First-principles data

Compound & Space group & Method & Energy of mixing from FeNiB2 and FePdB2 in the Pmn21 structure [meV/atom] \\
\hline
B8 Fe4 Ni1 Pd3 & Cm, no. 8 & revPBE & 17.78 \\